Calculated properties

When the reaction Al(dmae)2* + Hdmae(g) → Al(dmae)3* + H* (on O) (dmae = 2-dimethylaminoethoxide) at a top Al atom (originally bonded to 3 O) on pristine α-Al₂O₃(0001) (1.37 nm² supercell) is calculated with rev-vdW-DF2//r2SCAN+rVV10 (remark: not checked against measurements; a state may be metastable; crowded by its periodic images), the reaction energy for uptake of the ligand is -1.44 eV.

When the reaction InH2* + F* + H2(g) → InH3* + HF(g) at a top In atom (originally bonded to 6 F) on InF₃ (011̄2) (1.17 nm² supercell) is calculated with RPBE//r2SCAN+rVV10 (remark: not checked against measurements; a state may be metastable), the reaction energy for uptake of the ligand is 0.73 eV.

We ran RPBE//r2SCAN+rVV10 on the reaction Al* + F* + C2H6(g) → Al(C2H5)* + HF(g) at a top Al atom (originally bonded to 5 F) on α-AlF3(01-12) at its fivefold site (1.92 nm² cell) (remark: not checked against measurements; a state may be metastable) and found that its reaction energy for uptake of the ligand is 2.93 eV.

We ran r2SCAN+rVV10 on the reaction Al(Me2amd)2* + F* + H(Me2amd)(g) → Al(Me2amd)3* + HF(g) (Me2amd = N,N'-dimethylacetamidinate) at a top Al atom (originally bonded to 4 F and 2 O) on a-AlOF (surface: rebuilt, cell area: 1.39 nm²) (remark: not checked against measurements; a state may be metastable; one site of one small amorphous model) and found that its reaction energy for uptake of the ligand is 1.46 eV.

We ran r2SCAN+rVV10 on the reaction Hf* + F* + Hhfac(g) → Hf(hfac)* + HF(g) at a top Hf atom (originally bonded to 6 F) on HfF₄ (100) (1.52 nm² supercell) (remark: not checked against measurements) and found that its reaction energy for uptake of the ligand is -0.82 eV.

When the reaction Si* + F* + CH4(g) → Si(CH3)* + HF(g) at a top Si atom (originally bonded to 3 O and 1 F) on α-cristobalite SiO2(101) with 4.9 F per nm² (1.63 nm² cell) is calculated with RPBE//r2SCAN+rVV10 (remark: not checked against measurements), the reaction energy for uptake of the ligand is 1.35 eV.

We ran r2SCAN+rVV10 on the reaction Ga* + F* + Zn(C2H5)2(g) → Ga(C2H5)* + ZnF(C2H5)(g) at a top Ga atom (originally bonded to 3 F and 2 O) on fluorinated β-Ga₂O₃(010) with 11.6×10¹⁴ F/cm² (1.37 nm² supercell) (remark: not checked against measurements; the surface is metastable, as it has a lower form) and found that its reaction energy for uptake of the ligand is -0.28 eV.

We ran r2SCAN+rVV10 on the reaction Y(NH3)* + NH3(g) → Y(NH3)2* at a top Y atom (originally bonded to 8 F) on YF₃ (010) (1.66 nm² supercell) (remark: not checked against measurements; a state may be metastable) and found that its reaction energy for uptake of the ligand is 0.62 eV.

When the reaction ZrCl* + F* + SiCl4(g) → ZrCl2* + SiFCl3(g) at a top Zr atom (originally bonded to 6 F) on ZrF₄ (β polymorph), (100) surface (1.54 nm² supercell) is calculated with HSE06-D3(BJ)//r2SCAN+rVV10 (remark: not checked against measurements), the reaction energy for uptake of the ligand is -0.18 eV.

When the reaction Ba* + F* + Al(CH3)3(g) → Ba(CH3)* + AlF(CH3)2(g) at a top Ba atom (originally bonded to 7 F) on BaF2(111) (1.48 nm² cell) is calculated with HSE06-D3(BJ)//r2SCAN+rVV10 (remark: not checked against measurements), the reaction energy for uptake of the ligand is 0.99 eV.

When the reaction ZrBr* + F* + SiBr4(g) → ZrBr2* + SiFBr3(g) at a top Zr atom (originally bonded to already come out onto the surface, 6.4 Å from its site, and has 6 F) on surface-fluorinated monoclinic ZrO₂(1̄11) (F coverage: 18.0 atoms/nm²) (surface: rebuilt, cell area: 1.33 nm²) is calculated with ωB97M-V//r2SCAN+rVV10 (remark: not checked against measurements; a state may be metastable; the surface has many rebuilt forms, and lower ones may exist; the surface is metastable, as it has a lower form), the reaction energy for uptake of the ligand is -0.28 eV.

We ran ωB97M-V//r2SCAN+rVV10 on the reaction Ga(CH3)2* + F* + Al(CH3)3(g) → Ga(CH3)3* + AlF(CH3)2(g) at the added Ga atom (originally bonded to 6 F) on (011̄2) GaF₃ with one additional GaF₃ unit (2.01 nm² supercell) (remark: not checked against measurements; a state may be metastable) and found that its reaction energy for uptake of the ligand is -0.17 eV.